formula; case; method; remark; ⁶⁷Zn quadrupole coupling constant (C_Q) [MHz]
InGaZnO4 in the amorphous state; "Zn atom (bonded to 3 O; to 4 O without the defect; 2.16 Å from the defect) at an O vacancy holding one H (charge -1; as H on metal; the missing O was bonded to 1 In, 1 Ga and 1 Zn; nearest metals Ga at 1.4 Å, In at 1.7 Å, Zn at 2.2 Å, Zn at 3.3 Å and In at 3.5 Å)"; LAK on r2SCAN geometries; "such values missed their lab check; a learned potential made the glass; metals trap two of the electrons, and in HSE06 such forms are almost never as stable as charge +1"; 50.9